{"compound": "MnBrF", "space_group": "P21/m", "method": "HSE", "calculated band gap [eV]": 4.6}